the Ti site occupied by Si in a stack of amorphous HfO<sub>2</sub> between two TiN(001) contacts (at interface 1 in the electrode's terminating plane, bound to 5 N + 1 O, defect density 8.6×10¹³ per cm²) was studied in DFT (r2SCAN) (remark: one site in one model; not checked against measurements), where its E^f (electrode Fermi level, μ_Si from Si, μ_Ti from hcp Ti) equals 3.81 eV.